Simulation summary

the product complex of the gas-phase ligand exchange InF3 + SiH(CH3)3 → InHF2 + SiF(CH3)3, singlet
functional: ωB97X-D3(BJ)
scissile In–F bond distance: 2.27 Å
Mayer bond order of the reaction's scissile In–F bond: 0.20
scissile Si–H bond distance: 4.75 Å
Mayer bond order of the reaction's scissile Si–H bond: 0.00
r_In–H (bond formed during the reaction): 1.68 Å
MBO of the In–H bond that forms in the reaction: 0.97

homogeneous gas-phase protolytic reaction between In(CH3O)2F and CH3OH producing In(CH3O)3 and HF
functional: ωB97X-D3(BJ)
In–F bond distance (reacting bond, first reactant): 1.96 Å
Mayer bond order (MBO) of the reactive In–F bond in the first reactant: 0.82
In Hirshfeld charge (first reactant): 0.86 e
second reactant's reacting H–O bond length: 0.96 Å
Mayer bond index for the H-O bond that reacts in the second reactant: 0.98

pre-reactive complex in the gas-phase reaction of InF3 with CH3CH(CH3)OH forming In(CH3CH(CH3)O)F2 and HF, spin singlet
functional: ωB97X-D3(BJ)
scissile In–F bond distance: 1.95 Å
Mayer bond order of the reaction's scissile In–F bond: 0.82
scissile H–O bond distance: 0.97 Å
Mayer bond order of the reaction's scissile H–O bond: 0.94
r_In–O (bond formed during the reaction): 2.20 Å
MBO of the In–O bond that forms in the reaction: 0.35